Computed values

formula; symmetry; case; functional; remark; result
amorphous Zr41Si11N48 with one added V atom; -; relaxed from the largest voids, mean over sites; r2SCAN; "this method missed its lab check; a learned potential made the glass; single hops understate the barrier to diffusion"; "activation energy of the lowest-barrier elementary jump 1.16 eV; saddle-point energy of the lowest-barrier hop relative to bulk V 1.34 eV"
dissociation of adsorbed C2H6 into 2 adsorbed CH3 on the Al-terminated Ni2Al3(10-11) surface; -; -; harmonic transition-state theory on r2SCAN+rVV10//rev-vdW-DF2; the same calculation in rev-vdW-DF2 missed its lab check on barriers; "log₁₀ of the forward rate constant kf (s⁻¹) at 200 °C -9.3; log₁₀ of the forward rate constant kf (s⁻¹) at 300 °C -5.5; log₁₀ of the forward rate constant kf (s⁻¹) at 400 °C -2.7; log10 of the reverse rate coefficient in s⁻¹ per surface site at 300 °C, for unit coverages of the reacting species -14.2; common logarithm of the reaction probability per molecule striking the surface from the gas at 300 °C -17.3"
amorphous In2O3; -; "O atom (bonded to 3 In; 3.66 Å from the defect) at an O vacancy with one H 2.5 Å away (charge -1; as H on metal; the missing O was bonded to 3 In; the metals nearest to the vacant site are In at 1.7 Å, In at 2.0 Å, In at 2.5 Å, In at 3.3 Å and In at 4.0 Å)"; r2SCAN; "not checked against measurements; a learned potential made the glass; it may ionize in a larger cell; metals trap two of the electrons, and in HSE06 such forms are almost never as stable as charge +1; without the cell's charged background, about 0.2 eV higher per unit of positive charge; with the core hole its sign may differ"; "O 1s binding energy shift in the initial-state approximation, relative to the O mean in the pristine film -0.39 eV; O 1s binding energy shift without final-state effects, relative to the same atom in the absence of the defect 0.01 eV"
a-HfO2 with OH coverage of 6.7 nm⁻²; -; "surface O atom (bonded to Hf, and to Ti of the adsorbate; 0.1 Å below the adsorbate-free surface's top heavy atom) beside the adsorbed product of the step O-H* + Ti(OiPr)4 → O-Ti(OiPr)3* + iPrOH, coverage 0.84 per nm²"; r2SCAN on r2SCAN+rVV10 geometries; "one small patch, and a learned potential made the glass; the product may have lower forms"; "Bader effective charge of oxygen in the ground state -1.13 e; Bader charge of O with the core hole (hole charge included) -0.70 e"
reaction ScCp2Cl* → Sc(cyclo[CCHCHCHCH])CpCl* + H* on Al/Sc-terminated Al3Sc(111) precovered with 6.9 Cl per nm²; -; 2.03 nm² cell; RPBE//rev-vdW-DF2; an adsorbed state may be short-lived; reaction barrier measured from the adsorbed reactant 2.44 eV
excess chlorine atom in a-W4N; -; mean over cells, most stable site half filled in equilibrium with ideal Cl2 gas; PBEsol on rescaled r2SCAN geometries; "not checked against measurements; a most stable site has a host atom moved to another place, and a lower one may have been missed; a learned potential made the glass"; "decimal logarithm of the gas-phase pressure in bar at 25 °C 26.2; decimal logarithm of the gas-phase pressure in bar at 100 °C 22.9; decimal logarithm of the gas-phase pressure in bar at 400 °C 16.9"
H-terminated Si(110) (one H per top-layer Si atom); -; "O atom (in HO4Ru; bonded to Ru, and to Si of the surface; O-Ru 2.05 Å, O-surface Si 1.61 Å; one of 2 alike) of reacted RuO4 (split into HO3Ru (with H from the slab, on Si) and O (on Si)), coverage 0.80 per nm²"; HSE06 ΔSCF on r2SCAN+rVV10 geometries; "not checked against measurements; other products may be lower"; O 1s binding energy shift relative to O bonded to Ru in gas-phase RuO4 -5.50 eV
amorphous Ta3N5; -; reaction Ta-N + HBr → Ta-Br + H-N of one molecule with one Ta-N bond, at one 2.06 Å bond picked for a low transition state, with the attacked Ta bonded to 6 N, and the leaving N to 3 Ta at angles of 103° and 119° to the bond, before the molecule comes; r2SCAN+rVV10; a learned potential made the glass; "Bader charge on the attacked Ta atom 2.61 e; Bader charge on the leaving N atom -1.53 e"
TiSi2; Fddd; Si-site Ca; r2SCAN; -; "Bader charge on Ca 1.06 e; magnetic moment on the Ca atom 0 μ_B; defect relaxation volume 15.7 Å3; shortest Ca-Ti interatomic distance 2.71 Å; shortest Ca-Si interatomic distance 2.75 Å"
AlIr; Pm-3m; Ag diffusing by the vacancy mechanism, on Al's site, paired with a vacancy of Al; optB86b-vdW on r2SCAN geometries; "not checked against measurements; may not be converged with the cell's size"; impurity–vacancy binding energy (positive if attractive) -0.23 eV
ordered In0.25Al0.75As; P-43m; Al-site Fe, an ordered alloy; r2SCAN; -; "unpaired electron count at charge 0 5; unpaired electron count at charge -1 4; μ_Fe in the PAW sphere at defect charge state q = 0 3.63 μ_B; μ_Fe in the PAW sphere at defect charge state q = -1 3.31 μ_B"
a-GeO2; -; one H2O molecule; PBE0-D3(BJ) on r2SCAN+rVV10 geometries; "not checked against measurements; a learned potential made the glass; in some cells what the saddle joins is unconfirmed, or one of the path's saddles is unconfirmed, so the barrier may be too low, or a lower path may be missing, or the gas only turns or shifts at the saddle"; "median permeation barrier over 5 cells (highest point on the lowest-barrier path through the glass, relative to the free gas) -0.01 eV; energy barrier for diffusion along the easiest path through the glass (highest point minus lowest-energy site, median of 5 supercells) 0.68 eV"
a-SiO2 with OH coverage of 4.1 nm⁻²; -; "P atom (in ClOP; bonded to O and Cl, and to 2 O of the surface) of the adsorbed product of the step O-H* + O-POCl2* → (O)2POCl* + HCl (earlier: POCl3 binds at O-H and loses Cl as HCl), coverage 0.69 per nm²"; HSE06 ΔSCF on r2SCAN+rVV10 geometries; "its lab check passed, but had no case like this; one small patch, and a learned potential made the glass; the surface is metastable, as it has a lower form; the product may have lower forms"; P 2p3/2 core-level binding energy (CLBE, from the surface's pre-adsorption vacuum level, aligned to one measured peak) 140.87 eV
the gas-phase dissociation Ti(OMe)3(OSiMe3) → Ti(OMe)3 + OSiMe3; -; -; ωB97M-V//ωB97X-D3(BJ); not checked against measurements; bond dissociation energy at 0 K 4.67 eV
Y on Hf's site in a stack of amorphous HfO2 between TiN(001) electrodes with 5.2 more O per nm²; -; 2.8 Å from the electrode's outer plane at interface 1, at a site bonded to 1 N + 7 O, 8.6×10¹³ per cm²; r2SCAN; one site in one model; "electron transfer to the electrode from the defect (QTAIM/Bader), number of electrons -0.32; closest-neighbor bond length of the Y atom, to O 2.200 Å; Bader charge of the Y atom 2.25 e"
gaseous Sn(Me-amd)2; -; name: bis(N,N'-dimethylacetamidinato)tin; binary-encounter-Bethe (BEB) theory on G0W0 levels//ωB97X-D3(BJ); this method missed its lab check; maximum total electron-impact ionization cross section 37.5 Å²
Si0.5Ge0.5(100)-(2×1), with one H on each dimer atom, after adsorbing 3.3 HCl per nm²; -; 1.23 nm² cell; RPBE//r2SCAN+rVV10; "a rebuilt layer, which a real surface needn't reach; one random arrangement of the alloy; r2SCAN+rVV10 missed its lab check on level shifts"; vacuum level offset between the modified and unmodified surfaces (modified minus unmodified), referenced to the bulk-like region of the slab 0.42 eV
the aqueous cleavage of the In-As bond of In(OH)2(H2O)-AsH2 (a cluster model of InAs) by HF; -; 1 further explicit water, etchant at 1 mol/L, a path on which the metal first binds the new group; LC-ωPBE-D3(BJ)/SMD//B3LYP-D4; "this method missed its lab check; the change with temperature is unreliable; the metal has fewer neighbors than in many solids, so may react far more easily than its film; the metal may hold too few waters; ωB97M-V's barriers on metals are below measured ones"; lg(k/s⁻¹) per bond from Eyring theory at 80 °C and c(etchant) = 1 mol/L 0.7
Ga-Zn-O in the amorphous phase (Ga:Zn at. ratio 1:5); -; "Ga atom (with a share of the trapped electrons; neighbours O at 1.87, 1.88 and 1.94 Å; nearest metal Zn at 2.44 Å; 1.55 Å from the defect) at an O vacancy (charge 0; the missing O was bonded to 1 Ga and 3 Zn; nearest metals Ga at 1.5 Å, Zn at 1.6 Å, Zn at 2.7 Å, Zn at 2.8 Å and Zn at 3.1 Å)"; HSE06 ΔSCF on r2SCAN geometries; "not checked against measurements; a learned potential made the glass"; Ga 2p core-level binding energy shift relative to the Ga average in the defect-free film -0.90 eV
reaction Cu(Me-amd)* → Cu* + Me-amd* on Al-terminated θ-CuAl2(001) precovered with 15.7 Al per nm²; -; 1.46 nm² cell, Me-amd: N,N'-dimethylacetamidinate; harmonic transition-state theory on r2SCAN+rVV10//rev-vdW-DF2; "the same calculation in rev-vdW-DF2 missed its lab check on clean surfaces' barriers; the surface itself rearranges; an adsorbed state may be short-lived; may be too fast, as any rise to the separated fragments isn't counted"; "log₁₀ of the forward rate constant kf (s⁻¹) at 200 °C 7.2; log₁₀ of the forward rate constant kf (s⁻¹) at 300 °C 8.1; log₁₀ of the forward rate constant kf (s⁻¹) at 400 °C 8.8"
CoCl adsorbed on Al/Co-terminated CoAl(110) precovered with 6.6 H per nm²; -; 0.91 nm² cell; RPBE//rev-vdW-DF2; the same calculation in rev-vdW-DF2 missed its lab check on clean surfaces; formation energy (reference species: Co(s), HCl(g), H2(g)) -0.51 eV
gaseous Cr(CO)4(NCMe); -; name: (acetonitrile)tetracarbonylchromium; ωB97M-V without VV10//ωB97X-D3(BJ); not checked against measurements; isotropic static electronic polarizability 20.1 Å3
monoclinic ZrO2; P21/c; Zr-site Cu, net spin 1 μB at charge -2 and 0 μB at charge -3; r2SCAN; "the host also self-traps holes; such values missed their lab check"; luminescence band width at 0 K for capture of a hole by the defect with charge -3 0.50 eV
RuSi; Pm-3m; Na diffusing by the vacancy mechanism, on Si's site, paired with a vacancy of Si; RPBE on r2SCAN geometries; "the same calculation in r2SCAN missed its lab check; may not be converged with the cell's size"; Q at fixed vacancy concentration 2.36 eV